crystal	space group	system	method	result
kesterite silver zinc tin sulfide	-	-	TASK	calculated electronic band gap 1.7 eV
CaSnSe₂	P4/mmm, #123	-	DFT (LDA)	polycrystalline shear modulus in the Voigt-Reuss-Hill approximation 31.27 GPa; Hill-averaged Young's modulus 79.77 GPa; single-crystal elastic constant C11 103.6 GPa; single-crystal elastic constant C12 56.10 GPa; single-crystal elastic constant C13 17.08 GPa; single-crystal elastic constant C33 145.4 GPa
ZrIr₂Zn	P4/mmm, #123	(110)-plane biaxial strain: +0.75%	DFT-HSE06	lowest ω_opt(Γ) (< 0 if imaginary) 131.6 cm-1
Ru₃Cu₂Al₅	P4/mmm, #123	-	DFT-r2SCAN	electronic density of states near the Fermi level (within about 0.2 eV) 0.485 states/eV per atom